Calculated properties

PBE0-D3(BJ)//ωB97X-D3(BJ) predicts that the gas-phase dissociative electron attachment e⁻ + CoBr2 → CoBr⁻ + Br (remark: not checked against measurements; a ground state's spin is unsure) has a thermochemical threshold energy at 0 K of 2.17 eV.
DFT-r2SCAN gives F occupying the oxygen site in amorphous 5:1:6 In-Ga-Zn oxide (at an O site originally bonded to In at 2.03 Å, Zn at 2.05 Å, In at 2.09 Å, Zn at 2.44 Å, Fermi level at the conduction band minimum, against ½F2 and ½O2) (remark: a learned potential made the glass; not checked against measurements; one site in one model) a formation energy (charge +1) of -1.68 eV.
PBE0-D3(BJ)//ωB97X-D3(BJ) predicts that the entrance complex for the AlF2 + SiH3F abstraction channel of the gas-phase AlF3 + SiH3 reaction (doublet) (remark: not checked against measurements) has an enthalpy at 298 K relative to the separated reactants of -43.4 kJ/mol.
HSE06 on r2SCAN geometries gives a Zn atom (bonded to 5 O; 3.02 Å from the defect) at interstitial H (charge -1; as H on metal; nearest metals In at 1.8 Å, Zn at 1.8 Å, In at 2.8 Å, Zn at 2.8 Å and Zn at 3.0 Å) in a-InGaZnO (In:Ga:Zn = 3:1:2) (remark: such values missed their lab check; a learned potential made the glass; usually not the lowest form at this charge; includes a lasting rearrangement of the glass) a quadrupole coupling C_Q of ⁶⁷Zn of 28.6 MHz.
rev-vdW-DF2//r2SCAN+rVV10 gives (2,4-dimethylpentadienyl)(ethylcyclopentadienyl)ruthenium adsorbed on a full inhibitor layer of acetic acid (bound by AcOH + NH2* → C2H3O2* + NH3; 4.3 per nm²) on amorphous Si3N4, surface groups: 4.3 NH2/nm² + 4.3 NH/nm² (1.16 nm² cell) (remark: not checked against measurements; one patch of a glass that a learned potential made; the slab has a lower form) a molecular adsorption energy (negative if bound) of -0.85 eV.
transition-state theory on r2SCAN+rVV10 gives tricarbonyl(trimethylenemethane)ruthenium adsorbed on a full inhibitor layer of bis(dimethylamino)dimethylsilane (bound by SiMe2(NMe2)2 → SiC6H17N2* + ½ H2; 1.9 per nm²) on bare Ru(0001) surface (1.57 nm² cell) (remark: not checked against measurements; with estimated vibrations) a log10 of the rate constant of molecular desorption in s⁻¹ (150 °C) of 12.9.
transition-state theory on optB88-vdW//r2SCAN+rVV10 gives MoO2Cl2 adsorbed on m-ZrO2(-111) hydroxylated with 4.5 bridging OH nm⁻² (1.33 nm² cell) (remark: not checked against measurements; includes a rearrangement of the surface) a Arrhenius activation energy of molecular desorption (250 °C) of 2.29 eV, a log10 of the rate constant of molecular desorption in s⁻¹ (150 °C) of -9.2, a log10 of the rate constant of molecular desorption in s⁻¹ (250 °C) of -4.0, a log10 of the rate constant of molecular desorption in s⁻¹ (350 °C) of -0.5 and a log10 of the rate constant of molecular desorption in s⁻¹ (450 °C) of 2.0.
a mean-field microkinetic model on rev-vdW-DF2 (worse than guessing on published processes) gives thermal ALD of Mo on Mo(321) using MoO2Cl2 and N2H4 (doses: 10 Pa for 2 s then 100 Pa for 10 s, with 5 s purges) (remark: this model missed its lab check; every site acts as a step edge in the model; saturation is unsure, as dense layers rebuild the surface; no growth of Mo, with solid MoN favoured; that may be false, as this functional puts deposition too far uphill) a net Mo growth per cycle (100 °C) of 0.00 atoms/nm² and a net Mo growth per cycle (200 °C) of 0.00 atoms/nm².
DLPNO-CCSD(T)/CBS//B3LYP-D4 plus ωB97M-V/SMD solvation gives the aqueous cleavage of the Si-Cl bond of Si(OSiH3)(OH)2-Cl (a cluster model of SiO2 with leftover Cl) by water (helped by HF) (3 further explicit waters, etchant at 1 mol/L, an alternative to the lowest path found, direct path with no adduct) (remark: this method missed its lab check) a Gibbs energy barrier at 25 °C (largest rise from the reactants or any minimum reached first) of 56.0 kJ/mol.
DFT-HSE06 gives an O vacancy near where SiO2 meets the (11-20) face of 4H-SiC (2.2 Å into the amorphous SiO2 from interface 2, at a site bonded to 2 Si) (remark: one site in one model; one charge is only metastable; this method missed its lab check) a transition level above valence band of 4H-SiC (+1/0) of -1.41 eV, a transition level below conduction band of 4H-SiC (+1/0) of 4.55 eV, a transition level above valence band of amorphous SiO2 (+1/0) of 0.74 eV and a transition level below conduction band of amorphous SiO2 (+1/0) of 6.73 eV.
r2SCAN+rVV10 predicts that pyridine adsorbed on Ge(100)-(2×1), with one H on each dimer atom (coverage 0.78 per nm², intact) (remark: not checked against measurements) has an adsorption energy (negative if bound) of -0.30 eV.
CCSD(T)//PBE0-D3(BJ) gives the gas-phase reaction ZrEt4 + H2O → ZrEt3(OH) + C2H6 (remark: not checked against measurements; the reactants first form a complex; the barrier from the reactants' complex may be much higher) an activation enthalpy at 298 K (one step, from separated reactants) of -23.9 kJ/mol.
r2SCAN ΔSCF on r2SCAN+rVV10 geometries gives a surface Al atom (bonded to 4 O, and to C of the adsorbate; 1.5 Å below the adsorbate-free surface's top heavy atom) beside reacted InMe3 (split into C2H6In (on O) and CH3 (on Al)) on amorphous Al2O3 with 7.2 OH per nm² (coverage 0.90 per nm²) (remark: its lab check passed, but had no case like this; one small patch, and a learned potential made the glass; the surface is metastable, as it has a lower form; its calibration, in a metal, may not carry over; other products may be lower) a core-level Al 2p3/2 binding energy (from the vacuum level of the adsorbate-free surface, calibrated to one measured line) of 79.05 eV.
LAK on r2SCAN geometries predicts that 3C-SiC:Te (F-43m, [Te] = 1.8×10²¹ cm⁻³, 3.7% of Si sites) (periodic array of neutral dopants, at the undoped r2SCAN lattice, site symmetry -43m, no spin-orbit coupling) (remark: not checked against measurements; another form is close in energy, and other methods may prefer it) has a shift of the valence band edge on doping (aligned at the host's cores) of -0.115 eV, a spectral weight kept by the valence band edge of 98 %, a share of the valence band edge on Te of 0.8 %, a shift of the conduction band edge on doping (aligned at the host's cores) of -0.342 eV, a spectral weight kept by the conduction band edge of 97 % and a share of the conduction band edge on Te of 15 %.
HSE06-D3(BJ) predicts that the band of the wag of NH2 bonded to Al (one mode per cell) at the reacting site after the step N-H* + HfCl4 → N-HfCl3* + HCl on NH2/H-terminated AlN(10-10) (one NH2 on each surface Al, one H on each surface N) (0.9 nm² cell) (remark: not checked against measurements; the product may have lower forms; less sure, as it couples to atoms that were held) has an infrared intensity (per cell, field normal to the surface) of 1.7 km/mol.
DD-PBE0 + transition-state theory with r2SCAN prefactors predicts that H at an interstitial site in amorphous In-Ga-Zn oxide (In:Ga:Zn = 2:3:1 at. ratio) (174-atom sample no. 6) (remark: a learned potential made the glass; the activation energy is too high, to judge by measurements) has a log10 of the defect's diffusivity in cm²/s (charge +1, at 100 °C) of -20.4, a log10 of the defect's diffusivity in cm²/s (charge +1, at 200 °C) of -16.6, a log10 of the defect's diffusivity in cm²/s (charge +1, at 300 °C) of -14.1 and a log10 of the defect's diffusivity in cm²/s (charge +1, at 400 °C) of -12.3.